GaIrS (space group No. 31) was studied in r2SCAN meta-GGA, where its non-polar reference's energy above the crystal equals 259 meV/atom.
Ag3PS4 (space group No. 31) was studied in r2SCAN meta-GGA, where its non-polar reference's energy above the crystal equals 277 meV/atom.
Within r2SCAN meta-GGA, BaMgTe2O7 (space group No. 40) is found to have a non-polar reference's energy above the crystal of 180 meV/atom.
Y(HCO2)3 (space group No. 160) was studied in r2SCAN meta-GGA, where its non-polar reference's energy above the crystal equals 1074 meV/atom.
Within r2SCAN meta-GGA, YVO2(SeO3)2 (space group No. 39) is found to have a non-polar reference's energy above the crystal of 393 meV/atom.